hexagonal NaBrF2 (space group P6_3/mmc, no. 194), tellurium-for-bromine substitution, 1 in every 8 substituted; r²SCAN (remark: doubtful: the cell's symmetry or starting geometry may have kept it from a lower structure); M_tot per cell 1.001 μB
orthorhombic Pb5CdSe3Te3 (space group Pmm2, no. 25), neutral tellurium-on-lead antisite defect (site 1 of 5), periodic cell with 24 atoms; r²SCAN+rVV10 (remark: doubtful: the moment doesn't fit the electron count, so bands are partly filled on this k-mesh); M_tot per cell 0.593 μB; largest local spin magnetic moment μ_spin 0.214 μB
SnSiO4 (space group Cmmm), neutral F interstitial, 24-atom cell; r²SCAN+D3(BJ); M_tot per cell 1 μB; largest local spin magnetic moment μ_spin 0.621 μB
rhombohedral Mn3Sn2Se2 (space group R-3m, no. 166), antimony-for-tin substitution (12-fold site), 1 in every 8 substituted; HSE; M_tot per cell 39.35 μB; largest local spin magnetic moment μ_spin 3.487 μB
orthorhombic K3HWOS4 (space group Pmn2_1, no. 31), phosphorus-for-sulfur substitution (site 2 of 3), 1 in every 16 substituted; MS-B86bl; M_tot per cell 1 μB; largest local spin magnetic moment μ_spin 0.350 μB
CaMn2NAs (space group Cmcm), neutral N vacancy, 30-atom cell; r²SCAN+rVV10 (remark: doubtful); M_tot per cell 0.001 μB; largest local spin magnetic moment μ_spin 4.156 μB
orthorhombic K2AgVSe4 (space group Fddd, no. 70), chlorine-for-selenium substitution, 1 in every 16 substituted; r²SCAN; M_tot per cell 1 μB; largest local spin magnetic moment μ_spin 1.041 μB
fergusonite lutetium niobate (space group C2/c, no. 15), platinum-for-lutetium substitution, 1 in every 4 substituted; mBEEF; M_tot per cell 1 μB; largest local spin magnetic moment μ_spin 0.601 μB
cubic Ra2ZrSnO6 (space group Fm-3m, no. 225), potassium-for-radium substitution, 1 in every 8 substituted; HSE (remark: doubtful); M_tot per cell 1 μB
monoclinic Ba2SrNBi (space group P2/m, no. 10), germanium-for-bismuth substitution, 1 in every 6 substituted; GGA-PBEsol (remark: doubtful); M_tot per cell 0.241 μB; largest local spin magnetic moment μ_spin 0.109 μB
Na4CdAs2 (space group R-3m), neutral Na vacancy (10-fold site), 28-atom cell; WC (remark: doubtful); M_tot per cell 0.044 μB; largest local spin magnetic moment μ_spin 0.008 μB
monoclinic NbCl3I (space group C2/m, no. 12), selenium-for-chlorine substitution (2-fold site), 1 in every 18 substituted; WC; M_tot per cell 1 μB; largest local spin magnetic moment μ_spin 0.459 μB